formula; theory; remark; standard deviation over sites of the transition level (+1/-1) [eV]; standard deviation over sites of the transition level (+1/-1, after any downhill hop at each charge) [eV]
H_i in a-In-Zn-O (In:Zn = 1:5); HSE06; "a learned potential made the glass; not checked against measurements; the RPA puts such levels lower in energy; some of its traps are shallow in r2SCAN, and may ionise in a larger cell"; 0.19; 0.23
hydrogen interstitial defect in amorphous In-Sn-Zn oxide of metal composition In:Sn:Zn = 1:1:1; HISS; "a learned potential made the glass; not checked against measurements; some of its traps are shallow in r2SCAN, and may ionise in a larger cell"; 0.26; 0.30